[rev-vdW-DF2] reaction Rh(cod)(Cp)* → Rh(Cp)* + cod* on Rh(111) precovered with 3.8 NH per nm², 1.57 nm² cell, cod: 1,5-cyclooctadiene (remark: DFT didn't follow the whole path): transition-state Rh–C bond length for the bond being broken = 2.15 Å, rigid-slab imaginary frequency at the first-order saddle point, given as a positive number = 181 cm-1, net atomic Bader charges summed over the adsorbate in the transition state = 0.09 e, ZPE correction to Ea,fwd = -0.21 eV